Compound & System & Theory & Remark & Result \\
\hline
amorphous SiO2 with 4.1 OH per nm² & reaction [C6H4N3]* + HfCl4 → Cl* + [C6H4N3]HfCl3 at a full inhibitor layer of benzotriazole (bound by benzotriazole + OH* → C6H4N3* + H2O; 2.1 per nm²), 1.45 nm² cell, gas at 10 Pa & transition-state theory on optB88-vdW//r2SCAN+rVV10 & not checked against measurements; an unconfirmed saddle; one patch of a glass that a learned potential made; the slab has a lower form; with estimated vibrations & log10 of the net rate per site in s⁻¹, ignoring competing reactions (150 °C) -5.5; log10 of the net rate per site in s⁻¹, ignoring competing reactions (250 °C) -3.7; log10 of the net rate per site in s⁻¹, ignoring competing reactions (350 °C) -3.1 \\
bare Ru(0001) surface & reaction [C4H9S]* + Ru(EtCp)(NC4H4) → EtCp* + [C4H9S]Ru(NC4H4) (Ru(EtCp)(NC4H4) = (ethylcyclopentadienyl)(pyrrolyl)ruthenium) at a full inhibitor layer of butanethiol (bound by BuSH → C4H9S* + ½ H2; 5.7 per nm²), less one molecule per cell,, 1.57 nm² supercell, gas pressure 10 Pa & transition-state theory on r2SCAN+rVV10 & not checked against measurements; an inhibitor lifts off the surface, over an unknown barrier; from a constrained structure, not a true saddle; includes a rearrangement of the surface; the final products' energy is unknown; the top may be a constrained point on the way into the layer; with estimated vibrations & log10 of the net rate per site in s⁻¹, ignoring competing reactions (150 °C) -31.5; log10 of the net rate per site in s⁻¹, ignoring competing reactions (250 °C) -25.7; log10 of the net rate per site in s⁻¹, ignoring competing reactions (350 °C) -21.7 \\
bare Cu(111) surface & reaction Hf(OtBu)4 → Hf(OtBu)3* + OtBu* (Hf(OtBu)4 = tetrakis(tert-butoxo)hafnium) at a full inhibitor layer of 3-hexyne (bound by hexyne → C6H9* + ½ H2; 2.7 per nm²), less one molecule per cell,, 1.48 nm² supercell, gas pressure 10 Pa & transition-state theory on rev-vdW-DF2//r2SCAN+rVV10 & not checked against measurements; the inhibitors move aside, over an unknown barrier; with estimated vibrations & log10 of the net rate per site in s⁻¹, ignoring competing reactions (150 °C) -21.7; log10 of the net rate per site in s⁻¹, ignoring competing reactions (250 °C) -19.8; log10 of the net rate per site in s⁻¹, ignoring competing reactions (350 °C) -19.2 \\
bare W(110) surface & reaction MoO2Cl2 → MoOCl2* + O* at a full inhibitor layer of butanethiol (bound by BuSH → C4H9* + S* + ½ H2; 2.7 per nm²), 1.48 nm² supercell, gas pressure 10 Pa & transition-state theory on rev-vdW-DF2//r2SCAN+rVV10 & not checked against measurements; from a constrained structure, not a true saddle; the adsorbed precursor is ionized, so this holds only at about one per cell; the inhibitors move aside, over an unknown barrier; with estimated vibrations & log10 of the net rate per site in s⁻¹, ignoring competing reactions (250 °C) 4.2; log10 of the net rate per site in s⁻¹, ignoring competing reactions (400 °C) 4.2; log10 of the net rate per site in s⁻¹, ignoring competing reactions (550 °C) 2.5 \\
β-Si$_3$N$_4$(0001) with 6.0 OH/nm² and 6.0 NH/nm² & reaction O-[C3H9Si]* + HfCl4 → O-HfCl3* + [C3H9Si]Cl at a full inhibitor layer of (dimethylamino)trimethylsilane (bound by SiMe3(NMe2) + H* → SiC3H9* + C2H7N; 2.0 per nm²), less one molecule per cell,, 1.50 nm² supercell, gas pressure 10 Pa & transition-state theory on r2SCAN+rVV10 & not checked against measurements; the slab has a lower form; with estimated vibrations & log10 of the net rate per site in s⁻¹, ignoring competing reactions (150 °C) -27.6; log10 of the net rate per site in s⁻¹, ignoring competing reactions (250 °C) -19.8; log10 of the net rate per site in s⁻¹, ignoring competing reactions (350 °C) -14.6 \\
bare Mo(110) surface & reaction Mo(C6H6)2 → C12H11Mo* + H* (by C-H scission), 1.12 nm² supercell, gas pressure 10 Pa & transition-state theory on rev-vdW-DF2//r2SCAN+rVV10 & this method missed its lab check on sticking probabilities; a structure isn't fully relaxed; assumes that the H is carried off; crowded by its periodic images; the adsorbed molecule has a nearly broken bond & log10 of the net rate per site in s⁻¹, ignoring competing reactions (150 °C) 1.2; log10 of the net rate per site in s⁻¹, ignoring competing reactions (250 °C) 3.4; log10 of the net rate per site in s⁻¹, ignoring competing reactions (350 °C) 4.1; log10 of the net rate per site in s⁻¹, ignoring competing reactions (450 °C) 4.1 \\
bare TiN(100) & reaction Hthd → thd* + H* (by O-H scission, with the H going to the surface's N; Hthd = 2,2,6,6-tetramethyl-3,5-heptanedione (enol)), 1.78 nm² cell, gas at 10 Pa & transition-state theory on r2SCAN+rVV10 & this method missed its lab check on sticking probabilities; a structure isn't fully relaxed; the path was followed in a higher electronic state; the product can fall back, so it assumes a further step that takes 1 s & log10 of the net rate per site in s⁻¹, ignoring competing reactions (150 °C) -2.8; log10 of the net rate per site in s⁻¹, ignoring competing reactions (250 °C) -2.0; log10 of the net rate per site in s⁻¹, ignoring competing reactions (350 °C) -1.4; log10 of the net rate per site in s⁻¹, ignoring competing reactions (450 °C) -1.1 \\
amorphous Al$_2$O$_3$ surface bearing 7.2 OH groups per nm² & reaction [C6H6N]* + Mo(CO)6 → [C6H6N]Mo(CO)5* + CO at a full inhibitor layer of aniline (bound by aniline + OH* → C6H6N* + H2O; 4.5 per nm²), 1.11 nm² supercell, gas pressure 10 Pa & transition-state theory on rev-vdW-DF2//r2SCAN+rVV10 & not checked against measurements; from a constrained structure, not a true saddle; one patch of a glass that a learned potential made; the final products' energy is unknown; the slab has a lower form; with estimated vibrations & log10 of the net rate per site in s⁻¹, ignoring competing reactions (150 °C) -71.3; log10 of the net rate per site in s⁻¹, ignoring competing reactions (250 °C) -57.8; log10 of the net rate per site in s⁻¹, ignoring competing reactions (350 °C) -48.5 \\